Computed values

We ran r2SCAN on HgZn3Se4 in Amm2, orthorhombic and found that its lowest optical phonon at the zone centre (negative if imaginary) is 23.15 cm⁻¹, its mean lattice thermal conductivity at 300 K is 2.719 W/(m K) and its mean lattice thermal conductivity at 300 K with a single isotope of each element is 2.785 W/(m K). When Sr4SnPbO8 in C2/m, monoclinic is calculated with r2SCAN, the formation energy is -2.43 eV per atom. We ran HISS on In3GaS4 in Cmcm and found that its electron effective mass is 0.41 electron masses. We ran r2SCAN+rVV10 on WHf2S2Se4 in C2, monoclinic and found that its mean distance from the W site to its 6 nearest neighbours is 2.529 Å.